Experiment gives Ti (P63/mmc) a mean surface energy of 1.7 J/m². DFT-r2SCAN gives the (10-13) facet of α-Ti (space group P6₃/mmc) a specific surface energy of 2.20 J/m².

r2SCAN+rVV10 gives the (312) surface of Hf4AlP (space group I422) a specific surface energy of 2.41 J/m².

DFT-r2SCAN gives the (1 1 2) facet of NaBa₁₆Ag₇Sc₈O₃₂ (space group I4/mmm) a specific surface energy of 1.20 J/m².

r2SCAN+rVV10 predicts that the (0 2 1) facet of FeCd₁₁As₂₄ (space group C222) (remark: may be polar) has a specific surface energy of 0.82 J/m².